Computed values

DFT (LDA) run on ZrFe4Si2 (P42/mnm), (100) surface, 10.3 Å film finished: net magnetization = 0.55 μ_B/atom